Computed values

We ran r²SCAN on the (112̄0) β-polonium surface (11.9 Å thick film) (remark: doubtful) and found that its average DOS within approximately ±0.2 eV of the Fermi level is 0.497 states/eV per atom.

We ran vdW-DF3-opt1 on the (100) surface of HfCuGe2 (P4/nmm) (9.4 Å film) and found that its average DOS within approximately ±0.2 eV of the Fermi level is 0.530 states/eV per atom.

We ran HSE12s on a thin film exposing the (010) face of Sc₂ZrNiAu₂Al₃ (approximately 12 Å in thickness, {10-10}-oriented in the parent hexagonal frame, silver in place of the outermost gold) and found that its average DOS within approximately ±0.2 eV of the Fermi level is 0.582 states/eV per atom.

We ran r²SCAN on the (101̄1) rhombohedral RuRh₄ surface (R3̄m, no. 166) (4.6 Å thick film) and found that its average DOS within approximately ±0.2 eV of the Fermi level is 1.766 states/eV per atom.

When the (100) tetragonal SrMgTiPt₂ surface (I4̄m2, no. 119) (8.5 Å thick film) is calculated with HSE, the average DOS within approximately ±0.2 eV of the Fermi level is 0.674 states/eV per atom.

We ran r2SCAN+SOC on the (11-20) surface of Ti6Ta2Mo (P-3) (7.8 Å film) and found that its average DOS within approximately ±0.2 eV of the Fermi level is 1.250 states/eV per atom.

We ran r²SCAN on the (0001) surface of NbMo3 (R-3m) (5.5 Å film) and found that its average DOS within approximately ±0.2 eV of the Fermi level is 1.006 states/eV per atom.

When the (101) surface of Ag3Cu7 (P4/mmm) (11.2 Å film) is calculated with r²SCAN, the average DOS within approximately ±0.2 eV of the Fermi level is 0.256 states/eV per atom.

When the (110) cubic MgRuCoGe surface (F4̄3m, no. 216) (6.3 Å thick film) is calculated with r2SCAN+rVV10 (remark: doubtful: the cells may be in different spin or electronic states, so their differences needn't come from the stated change), the average DOS within approximately ±0.2 eV of the Fermi level is 0.555 states/eV per atom.

When MgPtIn (I4mm) is calculated with rev-vdW-DF2, the average DOS within approximately ±0.2 eV of the Fermi level is 0.298 states/eV per atom and the Fermi velocity averaged over the Fermi surface is 8.739 10⁵ m/s.

We ran HSE on orthorhombic Mn₄GaAl (Cmmm, no. 65) and found that its average DOS within approximately ±0.2 eV of the Fermi level is 0.658 states/eV per atom.

When the (0001) surface of Mg4Pt3 (R-3m) (14.1 Å film) is calculated with r²SCAN (remark: doubtful), the average DOS within approximately ±0.2 eV of the Fermi level is 0.333 states/eV per atom.